Simulation summary

NiPS3 [C2/m] by r²SCAN-L => formation energy from the elements -0.36 eV atom⁻¹